First-principles data

Crystal, Case, Functional, Remark, Lowest-formation-energy charge state across the whole amorphous In2O3 band gap [e]
Sn_In-H complex near the a-HfO2/a-In2O3 interface, "d_int = 6.6 Å (in a-In2O3, from interface #1)", r2SCAN, one site in one model; shallow levels aren't counted, 2